Simulation summary

[r2SCAN, with independent particles] Sc₄SiTe₃ (R-3m, #166): extinction coefficient k of the film at 365 nm = 1.52, film refractive index at 365 nm = 2.75